## monoclinic ZrO₂ (space group P2₁/c, #14), substitutional fluorine on the oxygen site complexed with substitutional fluorine on the oxygen site, charge +1, spin 1/2, on the O site with 3 Zr at a mean 2.09 Å and the O site with 3 Zr at a mean 2.09 Å, about C1 symmetry, nucleus: Zr with 7 O at 2.07 to 2.27 Å, 3.28 Å from the atom with the most spin
hybrid DFT (HSE06) results
remark: hardly checked against measurements for such a metal; much of the isotropic part may be the PAW potential's error; the isotropic part is numerically unsure by about 3 MHz; the orbital term is left out, and may be large; the isotropic part lacks core polarization
⁹¹Zr isotropic hyperfine coupling constant: 20.5 MHz